First-principles data

beta-Si3N4 (space group P6_3/m), pair made of a vacant N site and an O-on-N substitution, q = +1, S = 1/2, at the N site with 3 Si neighbors (avg. 1.73 Å) and the N site with 3 Si neighbors (avg. 1.74 Å), approximately Cs symmetry | r²SCAN on HSE06 geometries (remark: this charge is never the stable one) | net spin on all the N atoms: 0.31 electrons | net spin on all the O atoms: 0.04 electrons | net spin on all the Si atoms: 0.65 electrons